First-principles data

Crystal, Space group, Case, Method, Remark, Result
monoclinic K3Nb2O9Ta, Pm, "N_O (site 3 of 9), substitution level 1/18", RS-DDH, -, calculated widest gap near the Fermi level 1.737 eV; calculated gap between filled and empty levels 1.737 eV; net spin moment of the cell 1 μB; largest spin moment on one atom 0.696 μB
Hf4S8Te2Zr, -, "Zr_Hf[0] (5-fold site) in a sheet, 30-atom supercell", DFT (r2SCAN), -, ionization potential 5.36 eV
orthorhombic Pb3STe3Zn, Amm2, -, DFT (PBEsol), -, shear modulus (Hill average) 16.85 GPa; Young's modulus (Hill average) 43.74 GPa; Poisson's ratio (Hill average) 0.298; longitudinal speed of sound in a polycrystal 2.815 km/s; transverse speed of sound in a polycrystal 1.509 km/s
monoclinic Cu4KNa3S4, C2/m, -, DFT (r2SCAN), -, energy of mixing from KCuS and NaCuS in the P63/mmc structure 12.01 meV/atom
CrIr3, Pm-3m, "Ru substituting for Cr, 1 in 8", DFT (PBEsol), -, density of states within about 0.4 eV of the Fermi level 0.797 states/eV per atom; spin polarisation near the Fermi level 24.43 %; largest spin moment on one atom 1.781 μB
tetragonal Al4Cu3La2Zn, P-4m2, "V_Al[0] (site 2 of 3), 30-atom supercell, elemental reference states", hybrid DFT (HSE06), doubtful: it includes the strain energy of another functional's geometry, formation energy 2.18 eV
triclinic S4SeY4, P-1, -, DFT (PBEsol), -, volume 23.4 Å³ per atom
cubic H6RuSr2(110), Fm-3m, 10.6 Å thin film, TPSS, -, electron affinity 1.74 eV
monoclinic As2Ga5P3(010), Cm, 5.9 Å thin film, DFT (r2SCAN), -, electron affinity 4.88 eV
monoclinic B4Ti3, C2/m, "C_B (3-fold site), substitution level 1/20", DFT (PBEsol), -, substitution energy 0.73 eV
tetragonal InNb5(110), P4/mmm, 9.6 Å thin film, r2SCAN+rVV10, doubtful: it includes the strain energy of another functional's geometry, surface energy 2.30 J/m²
rhombohedral KTe2Y, R-3m, -, DFT (r2SCAN), -, lattice constant a 4.492 Å; lattice constant c 24.52 Å
trigonal Au2LaMgZn2(11-20), P-3m1, 6.7 Å thin film, DFT (r2SCAN), -, mean distance to the nearest neighbour 2.721 Å; distance between the film's outermost nuclei 4.714 Å; shortest distance between two atoms 2.547 Å
monoclinic Se4TeZr, P2/m, "atomically thin sheet, 1L", DFT (r2SCAN), -, electron affinity 4.66 eV
trigonal MoNbTi, P3m1, "W_Mo, substitution level 1/9", DFT (r2SCAN), -, density of states within about 0.4 eV of the Fermi level 1.079 states/eV per atom
monoclinic As2Nb3P2Ta(010), Cm, 5.1 Å thin film, DFT (r2SCAN), -, surface energy 2.57 J/m²
tetragonal Cu2Pt9Ta, P4/mmm, "Mo_Ta, substitution level 1/4", N12, doubtful: it includes the strain energy of another functional's geometry, substitution energy 1.83 eV
monoclinic Sn4Sr, C2/c, "Pb_Sn (11-fold site), substitution level 1/24", mBEEF, -, density of states within about 0.4 eV of the Fermi level 0.464 states/eV per atom
monoclinic O4ScV, C2/c, "Ti_Sc, substitution level 1/4", DD-RSH-CAM, -, calculated gap between filled and empty levels 3.807 eV; net spin moment of the cell 1 μB; largest spin moment on one atom 1.011 μB
monoclinic Ga2In6Se7Te, Cm, "atomically thin sheet, 2-layer slab", HSE06+D3, -, calculated smallest direct gap 1.872 eV
rhombohedral Cl2GeY2, R-3m, "atomically thin sheet, 2-layer slab", DFT (r2SCAN), -, electron affinity 4.03 eV
trigonal CN2NbZr2, P-3m1, "Si_C, 11.1% Si doping", hybrid DFT (HSE06), -, density of states within about 0.4 eV of the Fermi level 0.259 states/eV per atom
tetragonal Br4Cl2Cs2Ru, I4/mmm, -, HISS, -, largest spin moment on one atom 1.657 μB
PScSr, -, "film, in (100) orientation,, ~10 Å thick, indexed on the ordered crystal's axes", hybrid DFT (HSE06), -, calculated band gap 0.00 eV
monoclinic AsNa2Tl(010), P21/m, 4.5 Å thin film, DFT (r2SCAN), -, electron affinity 2.08 eV
wurtzite ZnSe, P63mc, "B substituting for Zn, 1 in 18", DFT (PBEsol), doubtful, substitution energy 3.25 eV
tetragonal Ir3La2PtSn4, P-4m2, -, DFT (r2SCAN), -, density of states within about 0.4 eV of the Fermi level 0.613 states/eV per atom
CaFeO2, P4/mmm, -, rSCAN, -, net magnetic moment 1.00 μB per atom
monoclinic Al10Co4TaTi, C2/m, -, DFT (r2SCAN), -, volume 13.8 Å³ per atom
tetragonal NbPd3Zn2, P4/mmm, -, DFT (PBEsol), without LO-TO splitting, highest zone-center phonon frequency 219 cm⁻¹
monoclinic Br5Na2Tl3, C2/m, -, hybrid DFT (HSE06), -, formation energy -1.27 eV per atom
orthorhombic Ga3In3S8, Imm2, "V_S[0] (site 4 of 4), 28-atom supercell", HISS, "doubtful: the average over energy may be far from the value at the Fermi level itself, and can even change the other way", density of states within about 0.4 eV of the Fermi level 0.152 states/eV per atom